Computed values

We ran DFT (PBEsol) on ZnCuMo2O8 (P-1) (remark: doubtful: the cell and its end members may not have kept one structure) and found that its energy of mixing from CuMoO4 and ZnMoO4 in the C2/c structure is 2.761 meV/atom.